First-principles data

With r2SCAN+rVV10, we obtain for CsLiLaCl<sub>5</sub> (space group C2/c) an electric field gradient V<sub>zz</sub> at Cs of 8.24 ×10²¹ V/m², an EFG asymmetry parameter η at the Cs site of 0.09, an absolute value of eQV_zz/h at the cesium nucleus of 0.683 MHz, a Cs NQR frequency ν<sub>NQR</sub> (highest line) of 0.146 MHz, an electric field gradient V<sub>zz</sub> at Li of -0.036 ×10²¹ V/m² and an EFG asymmetry parameter η at the Li site of 0.80.

Calculations on SrMgBr4 (space group P2/m) with r2SCAN+rVV10 yield a CB effective mass m<sub>n</sub>* within the layers of 0.35 m₀, an electron effective mass for density of states calculations of 0.39 m₀, an effective density of states at the conduction band edge at room temperature of 6.1e+18 per cm³, an energy of the next conduction band above the lowest one of 0.89 eV, an effective mass (holes) of 1.3 m₀ and an in-plane effective mass of holes of 3.5 m₀.

With DFT-r2SCAN, we obtain for Ti<sub>3</sub>NiGa<sub>2</sub>N (space group Fd-3m) an enthalpy of formation of -1.05 eV per atom.

Calculations on Co<sub>2</sub>NiSi (space group I-4m2) with DFT-HSE06 yield a computed band gap E<sub>g</sub> of 0.00 eV.